Compound  Symmetry  Case  Theory  Remark  Isotropic ⁹³Nb hyperfine coupling a [MHz]
monoclinic hafnia  P21/c  Nb_{Hf}, charge 0, spin 1/2, about C1 symmetry, nucleus: Nb with 7 O at 2.00 to 2.26 Å, part of the defect and with the most spin  DD-PBE0 on HSE06 geometries  transition-metal guests' couplings missed their lab check; much of the isotropic part may be the PAW potential's error; the PAW potential put a test molecule's isotropic part far off; the orbital term is left out, and may be large  -241